{"compound": "Ag2O4ScY", "space_group": "Pnnm", "method": "GGA-PBE", "formation energy from the elements [eV/atom]": -2.26}
{"compound": "RbPaSe3", "space_group": "Pm-3m", "method": "r2SCAN meta-GGA", "density [g/cc]": 5.54, "formation energy with respect to competing phases [meV per atom]": -35, "cohesive energy per atom [eV/atom]": 4.56}
{"compound": "half-Heusler NiSbV", "method": "r2SCAN meta-GGA", "density [g/cc]": 7.61, "formation energy with respect to competing phases [meV per atom]": 36, "cohesive energy per atom [eV/atom]": 4.18, "electronic density of states at the Fermi level N(E_F) [per eV per atom]": 0.59}
{"compound": "B4Co5Lu2", "space_group": "Fmmm", "method": "r2SCAN meta-GGA", "atomic volume [Å³ per atom]": 10.8}
{"compound": "Eu4OSb2", "space_group": "I4/mmm", "system": "U: 5, valence: 2", "method": "r2SCAN+U, with Eu²⁺ and U = 5 eV", "highest filled 4f level in r2SCAN+U [eV]": -1.3, "lowest-lying empty 4f level position calculated with r2SCAN + Hubbard U [eV]": 8.8}
{"compound": "BiBr", "space_group": "C2/m", "method": "r2SCAN+rVV10", "density [g/cc]": 6.90, "formation energy with respect to competing phases [meV per atom]": 17, "cohesive energy per atom [eV/atom]": 2.54}
{"compound": "SnTe2Tl", "space_group": "I-42m", "method": "HSE06 hybrid DFT", "theoretical min. direct gap [eV]": 0.97}
{"compound": "BrCl2V", "space_group": "C2/m", "method": "GGA-PBE", "maximum local moment m_max [μB]": 1.76, "J_s [T]": 0.19, "unsigned degree of spin polarisation at E_F [%]": 100, "energy advantage of parallel spin alignment over the best alternative arrangement [meV per magnetic atom]": 0.0}
{"compound": "alpha-germanium monosulfide", "method": "rev-vdW-DF2", "formation energy from the elements [eV/atom]": -0.31, "measured": "formation enthalpy -69 kJ/mol (298 K)"}
{"compound": "B2Be2Co", "space_group": "Immm", "method": "r2SCAN meta-GGA", "formation energy from the elements [eV/atom]": -0.01}
{"compound": "OTe2V2", "space_group": "I4/mmm", "method": "r2SCAN meta-GGA", "theoretical band-gap energy [eV]": 0.00}
{"compound": "TlSbBr4", "space_group": "P2/c", "method": "GGA-PBE", "magnetization M [Bohr magnetons per atom]": 0.00}